| Crystal | System | Functional | Shortest bond from adsorbate Ir to surface Ir [Å] | d<sub>min</sub>(C–Ir), adsorbate C to surface Ir [Å] | d<sub>min</sub>(O–Ir), adsorbate O to surface Ir [Å] | Maximum Ir–C bond distance in the adsorbate [Å] | Maximum C–O bond distance in the adsorbate [Å] | Maximum Ir–O bond distance in the adsorbate [Å] |
|---|---|---|---|---|---|---|---|---|
| Ir(1,1,1,5,5,5-hexafluoro-2,4-pentanedionate)(CO)<sub>2</sub> on Ir(100) | hfac: hexafluoroacetylacetonate | rev-vdW-DF2 | 2.70 | 1.99 | 2.05 | 2.04 | 1.41 | 2.27 |